First-principles data

According to r2SCAN meta-GGA, the 193Ir Mössbauer spectrum of Mg2IrAu (P4/mmm) has an iridium isomer shift referenced to metallic iridium of -0.50 mm/s.
According to r2SCAN meta-GGA, the 193Ir Mössbauer spectrum of BaIrZn2Ga (P4/mmm) has an iridium isomer shift referenced to metallic iridium of 0.45 mm/s.
At the r2SCAN meta-GGA level, 193Ir Mössbauer spectroscopy of K₂Na₂IrO₄ (P2₁/c) shows an iridium isomer shift referenced to metallic iridium of 1.78 mm/s.
According to r2SCAN meta-GGA, 193Ir Mössbauer spectroscopy of CaRhIr₂B₂ (Cmmm) has an iridium isomer shift referenced to metallic iridium of -0.10 mm/s.
According to r2SCAN meta-GGA, 193Ir Mössbauer spectroscopy of PaIrPd₂ (P4/mmm) has an iridium isomer shift referenced to metallic iridium of 0.67 mm/s.
At the r2SCAN meta-GGA level, 193Ir Mössbauer spectroscopy of Ru₅Ir (P-62m) shows an iridium isomer shift referenced to metallic iridium of 1.10 mm/s.
According to r2SCAN meta-GGA, 193Ir Mössbauer spectroscopy of Y₅Rh₂Ir (Pbam) has an iridium isomer shift referenced to metallic iridium of 3.36 mm/s.
According to r2SCAN meta-GGA, the 193Ir Mössbauer spectrum of SrIrAl3 (Imma) has an iridium isomer shift referenced to metallic iridium of 0.72 mm/s.
According to r2SCAN meta-GGA, 193Ir Mössbauer spectroscopy of Lu₆IrO₁₂ (R-3) has an iridium isomer shift referenced to metallic iridium of 0.80 mm/s.
According to r2SCAN meta-GGA, 193Ir Mössbauer spectroscopy of CaIr₄Ge₆ (I-42m) has an iridium isomer shift referenced to metallic iridium of -0.25 mm/s.
According to r2SCAN meta-GGA, 193Ir Mössbauer spectroscopy of MgIrBi (F-43m) has an iridium isomer shift referenced to metallic iridium of 0.33 mm/s and a quadrupole splitting ΔEQ of Ir of 0.00 mm/s.
According to r2SCAN meta-GGA, the 193Ir Mössbauer spectrum of Y2IrP (Amm2) has an iridium isomer shift referenced to metallic iridium of 1.63 mm/s.